{"compound": "slab model of the orthorhombic Pca21 HfO2 (111) surface (free-standing, 3 cation layers)", "system": "polar axis c, with 4 H2O taken up on each face per 45 Å² cell", "method": "LDA on r²SCAN+rVV10 geometries", "remark": "not checked against measurements; includes the effect of the field from its faces' net charge", "excess energy per surface area (mean of both faces, relative to the crystal and free H2O at 0 K) [J/m²]": -0.668, "energy relative to the bulk monoclinic (P21/c) phase and free H2O at 0 K [meV per cation]": -263.4}
{"compound": "T-phase (P42/nmc) ZrO2 (110) film with 2 layers of metal ions and vacuum on both sides", "system": "indexed on a 3.6 × 3.6 × 5.2 Å cell, in-plane lattice relaxed, with areas as cut, bare, held to its symmetry", "method": "PBEsol on r²SCAN+rVV10 geometries", "remark": "not checked against measurements; the film left that phase as it relaxed, and what it became depends on the search", "excess energy per surface area (mean of both faces, relative to the crystal) [J/m²]": 2.068, "energy relative to the bulk monoclinic (P21/c) phase [meV per cation]": 1785.7, "magnitude of the difference between its faces' vacuum levels [eV]": 0.00}